## Ni2IrSn (P4/mmm, no. 123)
r²SCAN results
shear modulus: 97.5 GPa
Young's modulus of elasticity: 253 GPa
Poisson coefficient: 0.30
density: 13 g/cc
bulk modulus −V(∂P/∂V): 209 GPa
universal anisotropic index: 0.30

## La2Rh4AlSi3 (P-4m2)
r²SCAN results
shear modulus: 46.0 GPa
Young's modulus of elasticity: 125 GPa
Poisson coefficient: 0.36
density: 7.49 g/cc
bulk modulus −V(∂P/∂V): 145 GPa
universal anisotropic index: 0.31

## MgGa2SnAs4 (I-42m, no. 121)
r2SCAN+rVV10 results
shear modulus: 32.9 GPa
Young's modulus of elasticity: 84.3 GPa
Poisson coefficient: 0.28
density: 4.87 g/cc
bulk modulus −V(∂P/∂V): 63.7 GPa
universal anisotropic index: 0.55

## CaIr2ZnSi (P4/nmm)
r²SCAN results
shear modulus: 58.7 GPa
Young's modulus of elasticity: 156 GPa
Poisson coefficient: 0.33
density: 10.1 g/cc
bulk modulus −V(∂P/∂V): 151 GPa
universal anisotropic index: 0.20